First-principles data

Mg₄HfAl₃B₄ (P3m1, #156) by DFT (r2SCAN) → α_sol (flat surface) 18 %, −Re(ε)/Im(ε) at a wavelength of 532 nm 1.72, spectral reflectance at 532 nm 82 %, visible light transmittance of a film 10 nm thick 19 %
AgTi₂Si₂N₅ (P3̄m1, #164) by r2SCAN+rVV10 → α_sol (flat surface) 59 %, −Re(ε)/Im(ε) at a wavelength of 633 nm 0.00, spectral reflectance at 633 nm 32 %
PbPd₄Te₃ (Imm2, #44) by DFT (r2SCAN) → α_sol (flat surface) 33 %, −Re(ε)/Im(ε) at a wavelength of 633 nm 0.65, spectral reflectance at 633 nm 64 %, visible light transmittance of a film 10 nm thick 32 %, ΔR between polarizations at 633 nm 9 points
Rb₂Au₃Tl (Pmma, #51) by DFT (r2SCAN) → α_sol (flat surface) 48 %, −Re(ε)/Im(ε) at a wavelength of 633 nm 0.14, spectral reflectance at 633 nm 56 %, visible light transmittance of a film 10 nm thick 28 %, ΔR between polarizations at 633 nm 14 points, intermediate-to-maximum principal plasma frequency ratio 0.67